compound, space group, system, functional, remark, result, expt.
Y2O2Te, I4/mmm, +0.8% uniaxial strain along [100], GGA-PBEsol, -, volume 18.7 Å³/atom, -
TaW2MoCo2, "Fmm2, No. 42", -, SevenNet-l3i5 (machine-learned potential), -, volume 14.5 Å³/atom, -
BaZrCo2, P4/mmm, -, r2SCAN meta-GGA, -, magnetic moment 0.44 μB/atom, -
RbAg2RhF6, R-3, -0.8% biaxial strain in the (11-20) plane, r2SCAN meta-GGA, -, lattice constant c 14.40 Å; density 5.252 g/cm³; mean distance to the nearest neighbour 2.128 Å; shortest distance from Ag to its first shell of neighbours 2.329 Å; longest distance from Ag to its first shell of neighbours 2.341 Å; strain normal to the (11-20) plane 0.863 %, -
La2Pb2SO3Cl2, "Pm, No. 6", -, HSE06 hybrid DFT, -, calculated band gap 3.62 eV, -
Pd2InAl, "P4/mmm, No. 123", -, HSE06 hybrid DFT, -, density of states within about 0.2 eV of the Fermi level 0.275 states/eV per atom; mean Fermi velocity 9.882 10⁵ m/s; shear modulus (Hill average) 48.31 GPa; Young's modulus (Hill average) 130.1 GPa; elastic constant C11 188.9 GPa; elastic constant C12 121.5 GPa, -
tilasite (CaMgAsO4F), -, P = 4 GPa, r2SCAN meta-GGA, without LO-TO splitting, highest zone-center phonon 883 cm-1, -
CdZn2SSe2, Cm, "+3% uniaxial strain along [100], other dimensions held", r2SCAN meta-GGA, -, calculated band gap 1.39 eV, -
SnSiSSe3, "P3m1, No. 156", -, sX-LDA, -, calculated band gap 0.64 eV, -
Ag2MgSiO4, "I-42m, No. 121", -, GGA-PBEsol, -, hole mass (harmonic mean over directions) 2.514 m_e, -
NbTaSi2C4, "P3m1, No. 156", -2.4% uniaxial strain parallel to [11-20], PET-OMAD-S (machine-learned potential), -, volume 12.1 Å³/atom, -
CuAgGa2O4, "P2/m, No. 10", -, HSE06 hybrid DFT, doubtful: it includes the strain energy of another functional's geometry, energy of mixing from CuGaO2 and AgGaO2 in the R-3m structure 13.80 meV/atom, -
RbNaAuAs, Ama2, -, HSE06 hybrid DFT, -, calculated band gap 1.53 eV, -
CuAlS2 (copper aluminum disulfide), "P4_2/m, No. 84", -, GGA-PBEsol, -, formation energy -0.67 eV/atom, -
Nb3V2Cr, Cmmm, "+3.6% biaxial strain in the (001) plane, other dimensions held", GGA-PBEsol, -, "density of states within about 0.2 eV of the Fermi level 1.583 states/eV per atom; energy relative to the unstrained cell 47.90 meV/atom; mean in-plane stress, positive in tension 12.96 GPa", -
In3GaS3Se3, "R3, No. 146", "-3% biaxial strain in (0001), no Poisson relaxation", r2SCAN meta-GGA, -, mean distance to the nearest neighbour 2.513 Å; shortest distance from Se to its first shell of neighbours 2.594 Å; longest distance from Se to its first shell of neighbours 2.779 Å, -
Hf2Zr2P, "P-3m1, No. 164", -, r2SCAN+rVV10, -, volume 21.3 Å³/atom, -
Cs3Au2Br, "Immm, No. 71", P = 2 GPa, HSE06 hybrid DFT, without LO-TO splitting, highest zone-center phonon 95 cm-1, -
CsYSnCl6, P312, -, GGA-PBEsol, -, volume 36.7 Å³/atom, -
Nb2FePtSn2, "I-42d, No. 122", +3% biaxial strain parallel to (100), r2SCAN+rVV10, -, calculated smallest direct gap 0.855 eV, -
ScCu4Ga, "Cmmm, No. 65", -, PET-OMAD-S (machine-learned potential), -, formation energy -0.27 eV/atom, -
K2AlTlTe4, I-42m, -, HISS, -, electron effective mass 0.35 m_e, -
BaSiTe3, "P-1, No. 2", -, r2SCAN+D4, -, volume 36.3 Å³/atom, -
ilmenite cadmium metastannate, "R-3, No. 148", +2.4% biaxial strain parallel to (10-10), r2SCAN meta-GGA, -, calculated smallest direct gap 1.693 eV, "unstrained CdSnO3 (ilmenite, R-3): band gap = 3.07 eV"